1. second transition state in the aqueous cleavage of the Zr-O bond of Zr(OSiH3)2(OH)-OSiH3 (a cluster model of a silicate of Zr) by F⁻, 3 further explicit waters, etchant at 1 mol/L, a path on which the metal first binds the new group; at this point: 2 H transfers: B3LYP-D4/C-PCM Zr-O distance (bond to the leaving group) 2.260 Å, magnitude of the imaginary frequency 613 cm-1